Calculated properties

CdF₆He₂Sn (space group Fm-3m)
functional: SevenNet-l3i5 (machine-learned potential)
lowest optical-branch frequency at the BZ center (negative for an imaginary mode): -160.6 1/cm

Cd₂S₃SeSi (space group P1)
functional: HSE06
electron effective mass: 0.24 m_0